Simulation summary

According to PET-OMat-S (machine-learned potential), Ti2Ta2N3 [I4/mmm] (remark: without LO-TO splitting) has a maximum zone-center phonon frequency (no LO-TO splitting) of 664 cm-1.
According to r²SCAN, W2Nb [Cmmm, #65] (at the lattice parameters of W2Re) (remark: without LO-TO splitting) has a maximum zone-center phonon frequency (no LO-TO splitting) of 289 cm-1.
According to PBEsol, Ca2Hf3O8 [C2/m, #12] (remark: without LO-TO splitting) has a maximum zone-center phonon frequency (no LO-TO splitting) of 648 cm-1.
According to rVV10, Sn2ZrSe6 [R-3, #148] (-3.6% (0001) biaxial strain, out-of-plane dimension fixed) (remark: without LO-TO splitting) has a maximum zone-center phonon frequency (no LO-TO splitting) of 242 cm-1.
According to r²SCAN, Sc2MgO4 [R3m] (remark: without LO-TO splitting) has a maximum zone-center phonon frequency (no LO-TO splitting) of 664 cm-1.
According to LDA, GeS (germanium monosulfide) [R-3m, #166] (remark: without LO-TO splitting) has a maximum zone-center phonon frequency (no LO-TO splitting) of 340 cm-1.
According to HSE06, Ti2WIn [P4/mmm, #123] (remark: without LO-TO splitting) has a maximum zone-center phonon frequency (no LO-TO splitting) of 306 cm-1.
According to PET-OMat-S (machine-learned potential), Li6S2Se [I4/mmm, #139] (remark: without LO-TO splitting) has a maximum zone-center phonon frequency (no LO-TO splitting) of 467 cm-1.